| crystal | space group | system | method | remark | final-state energy for H2O dissociation onto adjacent sites (r2SCAN) [eV] |
|---|---|---|---|---|---|
| Mn8Ge | #69 | (010) slab | r²SCAN | on the Mn side of (010), next to Mn | -1.87 |
| antiperovskite Ti3TlN | - | (100) slab | r²SCAN | on the Ti2N side of (100), next to Ti | -2.40 |
| PdZnIn | #62 | (101) slab | r²SCAN | on (101), O next to In and Zn, H to Pd and Zn | -0.23 |
| Sc6Zr2N | #15 | (010) slab | r²SCAN | on (010), O next to Sc, H to Sc and Zr | -3.69 |
| GdMgIn | P-62m | (11-21) surface | r²SCAN | on the MgIn side of (11−21), O next to Gd and Mg, H to Gd and In | -2.60 |
| Ca2In | #62 | (100) slab | r²SCAN | on the first side of (100), O next to Ca, H to Ca and In | -2.39 |